DFT results

Q: What does r²SCAN+rVV10 give for BiCuTe2 (space group Pnma)?
A: The enthalpy of formation is -0.1 eV/atom.
As measured, BiCuTe2 (phase not stated) has a formation enthalpy of -61.3 kJ/mol (298 K, EMF).